Calculated properties

Task: estimate the N12 result for intermetallic NiCuAl$_{2}$ [Cmme, No. 67].
Answer: near-Fermi-level density of states (DOS, window half-width ≈ 0.2 eV) 0.326 states/eV per atom

Q: What does r²SCAN give for V$_{2}$WSi$_{6}$ (vanadium tungsten silicide) [C222, No. 21] (under uniaxial strain of +2% in the [001] direction)?
A: The near-Fermi-level density of states (DOS, window half-width ≈ 0.2 eV) is 0.477 states/eV per atom, the E$_{strain}$ is 6.577 meV/atom and the longitudinal stress in uniaxial tension (+) or compression (−) is 7.785 GPa.

Q: What does PBEsol give for intermetallic MoRuCo [Amm2, No. 38]?
A: The near-Fermi-level density of states (DOS, window half-width ≈ 0.2 eV) is 0.989 states/eV per atom.

Q: What does r2SCAN+D3(BJ)-ATM give for intermetallic Sr$_{5}$Cd [P4/mmm, No. 123]?
A: The near-Fermi-level density of states (DOS, window half-width ≈ 0.2 eV) is 1.158 states/eV per atom.

Q: What does PBEsol give for MgSc$_{3}$O (magnesium scandium oxide) [Pm$\bar{3}$m, No. 221]?
A: The near-Fermi-level density of states (DOS, window half-width ≈ 0.2 eV) is 0.554 states/eV per atom.

Q: What does SCAN+rVV10 give for intermetallic Cu$_{8}$Pb [I4/mmm, No. 139] (fixed Cu$_{8}$Ge cell)?
A: The near-Fermi-level density of states (DOS, window half-width ≈ 0.2 eV) is 0.270 states/eV per atom.

Q: What does r²SCAN give for Au$_{2}$MnF$_{6}$ (gold manganese fluoride) [C2/m, No. 12]?
A: The near-Fermi-level density of states (DOS, window half-width ≈ 0.2 eV) is 0.183 states/eV per atom, the spin polarisation in the vicinity of the Fermi level is 99.72 % and the max. atomic spin moment m$_{s}$ is 2.834 μ_B.

Task: estimate the PBEsol result for ordered Ti$_{0.5}$Hf$_{0.5}$N [R$\bar{3}$m, No. 166].
Answer: near-Fermi-level density of states (DOS, window half-width ≈ 0.2 eV) 0.388 states/eV per atom and avg. Fermi velocity v$_{F}$ 6.655 10⁵ m/s

Q: What does LDA give for corundum-type vanadium sesquioxide [R$\bar{3}$c, No. 167] (under biaxial strain of +1% in the (11$\bar{2}$0) plane, other dimensions fixed)?
A: The near-Fermi-level density of states (DOS, window half-width ≈ 0.2 eV) is 0.687 states/eV per atom, the spin polarisation in the vicinity of the Fermi level is 54.88 % and the max. atomic spin moment m$_{s}$ is 0.951 μ_B.
As measured, unstrained V2O3 (R-3c) has an ordered moment of 1.2 μB (for V).

Task: estimate the r2SCAN+D3(BJ) result for AsTe [Fm$\bar{3}$m, No. 225] (under uniaxial strain of +1% in the [001] direction).
Answer: near-Fermi-level density of states (DOS, window half-width ≈ 0.2 eV) 0.472 states/eV per atom, avg. Fermi velocity v$_{F}$ 15.95 10⁵ m/s, E$_{strain}$ 0.964 meV/atom and longitudinal stress in uniaxial tension (+) or compression (−) 1.356 GPa

Task: estimate the TM result for CsTlRuH$_{6}$ (cesium thallium ruthenium hydride) [F$\bar{4}$3m, No. 216].
Answer: near-Fermi-level density of states (DOS, window half-width ≈ 0.2 eV) 0.930 states/eV per atom

Q: What does WC give for manganese monoboride [Cmcm, No. 63] ((010) plane strained biaxially by +1.6%)?
A: The near-Fermi-level density of states (DOS, window half-width ≈ 0.2 eV) is 0.611 states/eV per atom, the avg. Fermi velocity v$_{F}$ is 2.598 10⁵ m/s, the spin polarisation in the vicinity of the Fermi level is 15.15 % and the max. atomic spin moment m$_{s}$ is 1.701 μ_B.